DFT results

| formula | space group | case | method | remark | result |
|---|---|---|---|---|---|
| orthorhombic Au3 Mn2 Nb3 Ti3 Zr1 | No. 35 | - | DFT-r2SCAN | - | net magnetization 0.40 μ_B/atom |
| orthorhombic C1 Ir2 | No. 58 | - | DFT-HSE06 | - | calculated band gap E_g 0.00 eV |
| tetragonal Ca1 O4 Se1 | No. 88 | - | DFT-PBEsol | - | C44 38.41 GPa; ω_max(Γ) of the simulation cell 831.2 cm-1; Poisson's ratio (Hill) 0.293; longitudinal sound speed in the polycrystalline material 5.834 km s⁻¹; polycrystalline transverse sound velocity 3.154 km s⁻¹; Debye characteristic temperature from elastic data 453.6 K |
| tetragonal Hf1 P2 V3 | No. 107 | - | DFT-HSE06 | - | near-Fermi-level density of states (DOS, window half-width ≈ 0.2 eV) 0.473 states/eV per atom; shear modulus (VRH average) 82.75 GPa; aggregate Young's modulus Y (VRH) 218.6 GPa; C11 247.6 GPa; C12 211.5 GPa; C13 133.2 GPa |
| Ge2In2S5 | P-3m1 | - | r2SCAN+rVV10 | - | mean atomic volume 22.0 A^3/atom |
| L12 NiPt3 | - | - | DFT-HSE06 | doubtful | net magnetization 0.66 μ_B/atom |
| cubic Ge1 N4 Si2 | No. 227 | pressurized to 5 GPa | PBEsol+D3(BJ) | - | mean atomic volume 8.6 A^3/atom |
| monoclinic Cd1 Co2 Sc1 | No. 12 | - | r2SCAN+rVV10 | - | mean atomic volume 15.0 A^3/atom |
| trigonal Pd2 Pt1 | No. 164 | under biaxial strain of +3% in the (0001) plane | DFT-HSE06 | without LO-TO splitting | maximum zone-center phonon frequency (no LO-TO splitting) 194 cm-1 |
| orthorhombic Rh5 W3 | No. 38 | pressurized to 3 GPa | PET-OMat-S (machine-learned potential) | without LO-TO splitting | maximum zone-center phonon frequency (no LO-TO splitting) 251 cm-1 |
| cubic Mn4 Sc1 Ti1 | No. 216 | - | WC | - | near-Fermi-level density of states (DOS, window half-width ≈ 0.2 eV) 1.240 states/eV per atom; spin polarization near the Fermi level 34.07 %; maximum spin magnetic moment on a single atom 0.439 μB |
| Al3P2As | P3m1 | +2.25% biaxial strain in the (0001) plane, other dimensions held | DFT-PBEsol | - | energy difference ΔE with respect to the unstrained lattice 12.78 meV/atom; half-trace of the in-plane stress tensor (compression negative) 4.115 GPa |